Cu2InBS4 (space group I-4, No. 82), V_Cu^{×} defect, site 2c at 0 0.5 0.25, Cu-rich / r²SCAN / ΔEf: 0.53 eV
LaAlSi2 (space group P-3m1, No. 164), V_Si^{×} defect, site 2d at 1/3 2/3 0.01, Si-rich / r²SCAN / ΔEf: 0.57 eV
Tm5Si2Sb2 (space group Cmce, No. 64), V_Tm^{×} defect, site 4a at 0 0 0, Tm-rich / r²SCAN / ΔEf: 1.78 eV
trigonal Te (space group P3121), neutral Te vacancy, Te-rich / r2SCAN+rVV10 / ΔEf: 1.10 eV; vs experimental value: Te (P3121): vacancy formation energy = 0.8 eV (single crystal, approximate, from quenched-in acceptor concentration attributed to vacancies, quenching)
YMo16O44 (space group P1, No. 1), V_O^{×} defect, site 1a at 0.0 0.53 0.75, O-rich / r2SCAN+U (remark: Another defect let the crystal relax to a form that is 6 meV per atom lower, so the crystal is unstable at 0 K, and these numbers are for the undistorted form) / ΔEf: 3.45 eV
BaFe2OS2 (space group Pmmn, No. 59), V_Fe^{×} defect, Fe-rich / r²SCAN / ΔEf: 0.47 eV
MgHgSe2 (space group P3m1), neutral Hg vacancy, Hg-rich / r2SCAN+rVV10 / ΔEf: 2.30 eV
ZrSi2O6 (space group C2/c, No. 15), V_O^{×} defect, site 8f at 0.14 0.5 0.96, O-rich / r²SCAN / ΔEf: 5.77 eV
ordered ZnSe0.5S0.5 (space group R3m, No. 160), V_S^{×} defect, S-rich / r²SCAN / ΔEf: 4.10 eV
Chevrel-phase Mo3S4, V_Mo^{×} defect, Mo-rich / r²SCAN / ΔEf: 2.60 eV
Pd2Si (palladium silicide) (space group Pnma, No. 62), V_Si^{×} defect, Si-rich / r²SCAN / ΔEf: 1.68 eV
La3TaO7 (space group P-1, No. 2), V_La^{×} defect, site 2i at 0.25 0.47 0.39, La-rich / r²SCAN / ΔEf: 11.32 eV
mullite-type Al5O6(BO3), V_Al^{×} defect, site 4a at 0 0.06 0.0, Al-rich / r²SCAN / ΔEf: 13.13 eV
MnGaGe (space group P4/nmm, No. 129), V_Mn^{×} defect, Mn-rich / r²SCAN / ΔEf: 0.81 eV
ZnMo2O4 (space group Fd-3m, No. 227), V_Mo^{×} defect, Mo-rich / r2SCAN+U / ΔEf: 2.72 eV
BiSbTe3 (space group P2/m, No. 10), V_Te^{×} defect, site 2n at 0.28 0.5 0.36, Te-rich / r2SCAN+rVV10 / ΔEf: 1.65 eV